Simulation summary

magnesium oxide (Fm-3m), F<sub>O</sub>–F<sub>O</sub> pair, charge +1, spin 1/2, about D2h symmetry, nucleus: Mg with 5 O at 2.04 to 2.10 Å and 1 F at 2.19 Å, 3.09 Å from the atom with the most spin, mean of 4 alike by r2SCAN on HSE06 geometries (remark: this charge is never the stable one) => quadrupole coupling eQVzz/h of ²⁵Mg 5.34 MHz, net spin on the atom (in its Voronoi cell) 0.018 electrons
3C-silicon carbide, point defect H<sub>i</sub>, μ<sub>tot</sub>(q = 0) = 1 μB, μ<sub>tot</sub>(q = -1) = 0 μB, q = 0 in a metastable atomic configuration by DD-r2SCAN + one-dimensional multiphonon theory with HSE06 coupling (remark: one charge is never the lowest (negative U); such values missed their lab check badly, and real capture can be far faster) => direct multiphonon capture cross-section at 300 K (electron capture at charge 0) 4.5e-17 cm²
CH<sub>2</sub>CH(CH<sub>2</sub>)NC(CH<sub>3</sub>)NC(CH<sub>2</sub>)CH<sub>2</sub>/NiAl(100) (Al-terminated) by RPBE//rev-vdW-DF2 (remark: the same calculation in rev-vdW-DF2 missed its lab check) => formation energy (against CH4(g), NH3(g) and H2(g)) 7.81 eV
fluorinated monoclinic HfO2(001), with 7.6 bridging F per nm², then modified (added HF: 0.9 per nm²), recoil ejection of OH from the surface, whole OH group kicked along the outward surface normal, 2 O–Hf bonds to the surface, group's O atom 0.96 Å below the topmost atom, 1.06 nm² cell, 0 K by r2SCAN molecular dynamics (remark: not checked against measurements; the threshold for a recoil of one of its atoms alone could be quite different) => threshold recoil energy 7.26 eV, ratio of the threshold recoil energy to the frozen-atom removal energy 1.13
splitting of surface-bound SiH<sub>3</sub>CH<sub>3</sub> into adsorbed SiH<sub>2</sub>CH<sub>3</sub> and one hydrogen adatom on the silicon-terminated (112) face of tetragonal MoSi<sub>2</sub> precovered with 12.1 oxygen atoms per square nanometer, surface cell area 1.24 nm² by r2SCAN+rVV10//rev-vdW-DF2 (remark: not checked against measurements; the surface itself rearranges; the layer has a lower arrangement that the search missed; may include a further rebuilding of the surface) => reaction energy (each species adsorbed separately) -0.14 eV
zirconium trialuminide (I4/mmm), D0₂₃, sheared on (010) toward [100] under pure shear stress, all other stresses relaxed by RPBE => true shear stress (at 21% shear strain) 14.7 GPa, true shear stress (at 24.5% shear strain) 15.4 GPa, true shear stress (at 26% shear strain) 15.4 GPa, true shear stress (at 28% shear strain) 15.3 GPa, true shear stress (at 31.5% shear strain) 14.1 GPa
a shorted capacitor of polar (Pca21) Hf0.5Zr0.5O2 (001) between Ta-ended TaN(111) electrodes, 8 cation planes thick, ordered alloy, rock-salt TaN strained to fit the film, abrupt single-domain model, polarization counted from cubic fluorite, with 1/2 N added for each outermost cation at its top interface, polarized away from the top interface by RPBE on r2SCAN+rVV10 geometries (remark: not checked against measurements; an electrode reconstructed; an electrode reconstructed in the reference capacitor; includes any change in the interface's reconstruction) => energy change from the stoichiometric interface (relative to N2 at 0 K, uncorrected) -3.30 eV per N added
orthorhombic perovskite lead zirconate (Pbam), point defect Si<sub>Pb</sub>, Wyckoff site 4g, coordinated by 4 O atoms, average bond length 2.50 Å by hybrid DFT (HSE06) (remark: a charge may not be stable; a lower state may be missing; the carriers may be the host's own) => lowest stable charge -2 e